Computed values

Q: What does HSE06 give for a (001)-oriented film of Nb (thickness: approx. 14 Å)?
A: The electron work function is 4.7 eV.

Q: What does r2SCAN+D4 give for Cd3HgS3Se in No. 8 (remark: doubtful: it includes the strain energy of another functional's geometry)?
A: The formation energy from the elements is -0.7 eV atom⁻¹.

Task: estimate the LDA result for the (100) surface of ordered In0.5Al0.5S in No. 140 (slab thickness = 7.8 Å).
Answer: surface energy 0.3 J/m²

Task: estimate the HSE06 result for the (101) surface of Ca3Ag2Zn in No. 123 (slab thickness = 6.9 Å) (remark: doubtful).
Answer: DOS near EF (about ±0.2 eV) 0.540 states/eV per atom

Q: What does HSE06 give for the (110) surface of ordered Ga0.5In0.5As in No. 26 (slab thickness = 3.6 Å)?
A: The ionization potential is 5.6 eV.

Task: estimate the HSE12s result for the (110) surface of Y4Au3Zn in No. 123 (slab thickness = 10.1 Å).
Answer: theoretical VBM–CBM gap 0.0 eV

Q: What does PBEsol give for Sc2CuSe in No. 63?
A: The lowest zone-center optical phonon frequency (negative if imaginary) is 73.32 cm^-1.

Q: What does r2SCAN give for the (100) surface of BaIn4Bi2 in P42/mnm (9.1 Å film) (remark: doubtful)?
A: The DOS near EF (about ±0.2 eV) is 0.314 states/eV per atom.

Q: What does PBEsol give for TiZrCN in P4mm?
A: The DOS near EF (about ±0.4 eV) is 0.262 states/eV per atom.

Task: estimate the r2SCAN result for YLu2AlLa12O4 in No. 25.
Answer: DOS near EF (about ±0.4 eV) 0.900 states/eV per atom and E_mix (ref. YLuLa6O2 and LuAlLa6O2, both Pmma) 10.06 meV per atom

Q: What does HSE06 give for MgCd2Zn2S5 in No. 44?
A: The formation energy from the elements is -1.0 eV atom⁻¹.

Task: estimate the r2SCAN result for a substitutional zirconium impurity at the hafnium site in HfPtNiZn in No. 119 (1 in every 8 substituted).
Answer: unit-cell edge length a 3.989 Å, cell parameter along the c axis 7.477 Å, average of the 12 shortest interatomic distances from the doping site 2.773 Å and ΔV_atom/V_atom 0.244 %

Task: estimate the LDA result for the (11-20) surface of CaMg5P4 in No. 164 (slab thickness = 8.4 Å).
Answer: EA 3.4 eV

Task: estimate the LDA result for the (10-10) surface of Ti3Co2Au3 in P-62m (11.8 Å film) (remark: doubtful: it includes the strain energy of another functional's geometry).
Answer: surface energy 2.7 J/m²

Q: What does optPBE-vdW give for the (100) surface of SrMn2C2 in No. 139 (slab thickness = 3.5 Å) (remark: doubtful: it includes the strain energy of another functional's geometry)?
A: The surface energy is 1.7 J/m².

Q: What does PET-MAD-S 1.6 (machine-learned potential) give for RbTl2F7 in No. 65?
A: The Hill shear modulus is 22.53 GPa, the polycrystalline Young's modulus (Hill) is 59.94 GPa, the Poisson's ratio (Voigt–Reuss–Hill average) is 0.330, the polycrystalline longitudinal sound velocity is 3.794 km/s, the polycrystalline shear wave velocity is 1.910 km/s and the θD^el is 248.7 K.

Q: What does r2SCAN+SOC give for the (110) surface of BaPtPdAl2 in No. 67 (slab thickness = 8.9 Å) (remark: doubtful: it includes the strain energy of another functional's geometry)?
A: The surface energy is 0.9 J/m².

Q: What does LDA give for NiCu2Al3 in No. 123 (remark: doubtful: it includes the strain energy of another functional's geometry)?
A: The formation energy from the elements is -0.4 eV atom⁻¹.

Task: estimate the LDA result for the (100) surface of Ti2Te3 in No. 12 (slab thickness = 6.0 Å) (remark: doubtful: it includes the strain energy of another functional's geometry).
Answer: surface energy 0.3 J/m²

Q: What does LDA give for Y2Cu2O5 in No. 12?
A: The DOS near EF (about ±0.2 eV) is 0.294 states/eV per atom.

Q: What does PET-MAD-S 1.6 (machine-learned potential) give for the (010) surface of La2IrPd in No. 11 (slab thickness = 4.4 Å)?
A: The surface energy is 0.9 J/m².

Q: What does r2SCAN-L give for Rb2PdPtO4 in No. 6?
A: The DOS near EF (about ±0.4 eV) is 0.719 states/eV per atom.

Q: What does HSE06 give for the (110) surface of CoAsO4 in Imma (4.0 Å film)?
A: The average nearest-neighbor distance ⟨dNN⟩ is 1.719 Å, the distance between the top and bottom atomic planes of the slab is 3.805 Å and the separation of the closest pair of atoms is 1.684 Å.

Task: estimate the PBEsol result for the (10-11) surface of Co7Pt6 in No. 166 (slab thickness = 8.1 Å).
Answer: surface energy 2.2 J/m²

Q: What does PET-OMat-S (machine-learned potential) give for Na substituting for Sr in Sr2Zn4AlSn3 in P-4m2 (1 in 8)?
A: The energy of substitution is 1.4 eV.

Q: What does HSE06 give for RuPt2CuAl2 in P-4m2?
A: The DOS near EF (about ±0.4 eV) is 0.424 states/eV per atom.

Q: What does SevenNet-l3i5 (machine-learned potential) give for Co3Pt2Ni4 in No. 12?
A: The incompressibility is 245 GPa.

Task: estimate the PET-OMat-S (machine-learned potential) result for WNi2Si3 in No. 26.
Answer: incompressibility 181 GPa

Task: estimate the r2SCAN result for the (100) surface of MgHgSe2 in Pna21 (7.4 Å film).
Answer: surface energy 0.3 J/m²

Task: estimate the HSE03 result for the (11-20) surface of Mn2AuC in No. 166 (slab thickness = 4.3 Å).
Answer: theoretical VBM–CBM gap 0.0 eV

Task: estimate the HSE06 result for the (001) surface of Li2AuSn2 in No. 141 (slab thickness = 14.7 Å).
Answer: theoretical VBM–CBM gap 0.0 eV

Task: estimate the HSE06 result for the (100) surface of SrO2 in No. 63 (slab thickness = 10.3 Å).
Answer: ionization potential 5.0 eV